{"compound": "CsRbH2Br3Cl", "space_group": "C2", "method": "r²SCAN", "average volume per atom [Å³/atom]": 32.1}
{"compound": "ordered Cd₀.₅Zn₀.₅Se₀.₅Te₀.₅", "space_group": "Cc, No. 9", "system": "(010) facet, 4.3 Å slab", "method": "HSE06", "calculated minimum direct energy gap [eV]": 3.019}
{"compound": "Sr₂Rh₃Pt", "space_group": "R3̄m, No. 166", "system": "neutral missing rhodium atom (VRh), 24-atom cell, chemical potentials of the pure elements", "method": "PET-OMAD-S (machine-learned potential)", "E_f [eV]": 1.20}
{"compound": "ZnC", "space_group": "P3̄m1, No. 164", "system": "neutral missing carbon atom (VC), 36-atom supercell", "method": "r²SCAN+D3(BJ)", "average outward displacement of the defect's nearest neighbors [angstrom]": 0.110, "maximum host-atom displacement [angstrom]": 1.861}
{"compound": "Al₅N₄As", "space_group": "Cm, No. 8", "system": "neutral missing aluminum atom (VAl) (next to 3 N), 30-atom cell, chemical potentials of the pure elements", "method": "r²SCAN+SOC", "remark": "doubtful: it includes the strain energy of another functional's geometry", "E_f [eV]": 4.81}
{"compound": "Y₆As₂SbBi₃", "space_group": "P1̄, No. 2", "method": "HSE06", "D(E) averaged from about 0.4 eV below to about 0.4 eV above E_F [states/eV per atom]": 0.110}
{"compound": "YCuSi", "space_group": "P6₃/mmc, No. 194", "method": "LDA", "remark": "doubtful: it includes the strain energy of another functional's geometry", "heat of formation [eV per atom]": -0.71}
{"compound": "HgPo", "space_group": "Fm-3m", "method": "OFR2", "calculated energy gap [eV]": 0.00}